diffusive transport of chlorine in the bulk of iridium
functional: rev-vdW-DF2
remark: the same calculation in r2SCAN missed its lab check
E<sub>m</sub> of the substitutional Cl–Ir vacancy pair: 3.08 eV